formula; symmetry; theory; result
ThCr2Si2-type SmIr2Si2; -; DFT-r2SCAN; "electrons per atom (filled shells, Sm 5d) 2.3; band centre from the Fermi level (filled shells, Sm 5d) -3.20 eV; electrons per atom (filled shells, Ir 5d) 8.1; band centre from the Fermi level (filled shells, Ir 5d) -3.81 eV; electrons per atom (filled shells, Si 3p) 2.8; band centre from the Fermi level (filled shells, Si 3p) -4.55 eV"
hexagonal La3Mg3PtAu2; P-62m; DFT-r2SCAN; "electrons per atom (filled shells, Au 5d) 9.5; band centre from the Fermi level (filled shells, Au 5d) -5.14 eV"